DFT results

ThHg₂Cd intermetallic in Fm3̄m, No. 225; r²SCAN; density of states at the Fermi level with spin-orbit coupling 0.33 per eV per atom
strontium aluminum antimonide Sr₅Al₅Sb in P6̄m2, No. 187; r²SCAN; density of states at the Fermi level with spin-orbit coupling 0.09 per eV per atom